DFT results

Cu self-diffusion along the Σ9 (111)/(-1-15)[1-10] asymmetric tilt grain boundary in fcc Cu by GGA-PBEsol (remark: the same calculation in r2SCAN missed its lab check) -> copper vacancy migration barrier in the [11̄0] direction 0.29 eV, copper vacancy migration barrier in the [112̄] direction 0.72 eV, Cu SIA migration energy along [11̄0] 0.22 eV
the aqueous equilibrium [Cr(H2O)6]³⁺ + C2H3N3 ⇌ [Cr(C2H3N3)(H2O)5]³⁺ + H2O, ligand, in any protonation state: 1,2,4-triazole by PBE0-D3(BJ)/SMD//B3LYP-D4 with no outer waters (remark: the same calculation in ωB97M-V/SMD missed its lab check; the method's mean absolute error on like measurements is 8.8 log units) -> log10 K_assoc at T = 25 °C 3.9
hydroxylated (101) surface of α-cristobalite SiO₂, 4.9 OH nm⁻², all single silanols, reaction O-SiH2(NHtBu)* → O-SiH2(NH2)* + Me2C=CH2 (alkene elimination; following O-H* + SiH2(NHtBu)2 → O-SiH2(NHtBu)* + tBuNH2; the grafted Si is bonded to one O of the surface), 1.63 nm² supercell by r²SCAN+rVV10 -> net charge of the reacting O atom from Bader analysis of the transition state -1.51 e, net charge of the reacting N atom from Bader analysis of the transition state -1.48 e
low-density amorphous InGaZnO₄ (4.75 g/cm³), O atom (bonded to 2 Ga and 1 Zn; 1.81 Å from the defect) at interstitial H (charge +1; as a hydroxyl; nearest metals Zn at 2.4 Å, Ga at 2.5 Å, Ga at 2.6 Å, In at 2.8 Å and In at 3.0 Å) by HSE06 on r²SCAN geometries (remark: such values missed their lab check; a learned potential made the glass; includes a lasting rearrangement of the glass) -> ¹⁷O quadrupolar coupling constant C_Q 4.76 MHz